First-principles data

1. amorphous SiO<sub>2</sub> with 4.1 OH/nm², tris(methylcyclopentadienyl)yttrium adsorbed, surface cell area 1.45 nm²: r2SCAN+rVV10 (remark: one patch of a glass that a learned potential made; the slab has a lower form) nearest-neighbor distance from the molecule's Y to surface O 2.70 Å, largest relative Y–C bond length change (elongation) in the adsorbed molecule 6 %, sum of the Bader net atomic charges over the adsorbed molecule 0.05 e